Calculated properties

Q: What does HSE06 give for bismuth replacing titanium (BiTi) (8-fold site) in Ti-Sn compound Ti5Sn3 (#193) (1 in 20)?
A: The D(E) averaged from about 0.4 eV below to about 0.4 eV above E_F is 0.557 states/eV per atom.

Q: What does r2SCAN-L give for ytterbium aluminum germanide (YbAl2Ge2) (#164)?
A: The D(E) averaged from about 0.4 eV below to about 0.4 eV above E_F is 0.105 states/eV per atom.

Task: estimate the vdW-DF2 result for a neutral molybdenum antisite on the tungsten site (MoW) in tungsten molybdenum carbide (WMoC) (#164) (24-atom cell).
Answer: D(E) averaged from about 0.4 eV below to about 0.4 eV above E_F 0.576 states/eV per atom

Q: What does PBEsol give for cadmium replacing scandium (CdSc) in Sc-Au compound ScAu (#221) (1 in 16)?
A: The D(E) averaged from about 0.4 eV below to about 0.4 eV above E_F is 0.759 states/eV per atom.

Task: estimate the LDA result for Ga2AlN2As (Pm).
Answer: D(E) averaged from about 0.4 eV below to about 0.4 eV above E_F 0.081 states/eV per atom

Task: estimate the r2SCAN result for the Yb-Pd-Tl compound YbPdTl (#157) (remark: doubtful: the average over energy may be far from the value at the Fermi level itself, and can even change the other way).
Answer: D(E) averaged from about 0.4 eV below to about 0.4 eV above E_F 3.745 states/eV per atom

Task: estimate the PBEsol result for titanium chromium carbide (Ti3CrC4) (#166).
Answer: D(E) averaged from about 0.4 eV below to about 0.4 eV above E_F 0.423 states/eV per atom, spin polarisation of the electronic states near the Fermi level 6.00 % and largest on-site spin moment 0.162 Bohr magnetons

Task: estimate the BEEF-vdW result for a neutral titanium antisite on the aluminum site (TiAl) in Ti-Pt-Al compound Ti2PtAl3 (#194) (36-atom cell).
Answer: D(E) averaged from about 0.4 eV below to about 0.4 eV above E_F 0.913 states/eV per atom, spin polarisation of the electronic states near the Fermi level -6.47 % and largest on-site spin moment 0.446 Bohr magnetons